formula & symmetry & functional & result \\
\hline
Al2TeS & P4/mmm & DFT (r2SCAN) & atomic volume 21.5 A^3/atom \\
RbLiHfF$_{6}$ & P312 & DFT (r2SCAN) & atomic volume 16.8 A^3/atom \\
TiRe3S4Se4 & P3m1 & optB88-vdW+SOC & calculated band gap 0.00 eV \\
Ca$_{3}$SeTe$_{2}$ & P-3m1 & AM05 & ΔH$_{f}$ -1.74 eV per atom \\